Computed values

[r2SCAN (VASP)] Ge in Fd-3m, Pt interstitial at the (111) ISF, q = 0: Bader charge of Pt (on the lowest site in the fault) = -0.7 e, shortest Pt-Ge distance (on the lowest site in the fault) = 2.492 Å, Bader charge of Pt (far from the fault) = -0.7 e, shortest Pt-Ge distance (far from the fault) = 2.496 Å, relaxation volume (far from the fault) = 17.3 Å³
[transition-state theory on PBEsol with r2SCAN+rVV10's prefactor] a single W adatom on bare AlN(10-10) (remark: the same calculation in r2SCAN+rVV10 missed its lab check on barriers; assumes that the spin changes freely along the path): rate per path of hopping in the easiest direction (25 °C) = 7.6 s⁻¹, rate per path of hopping in the easiest direction (100 °C) = 1700 s⁻¹, rate per path of hopping in the easiest direction (250 °C) = 780000 s⁻¹, rate per path of hopping in the easiest direction (400 °C) = 2.3e+07 s⁻¹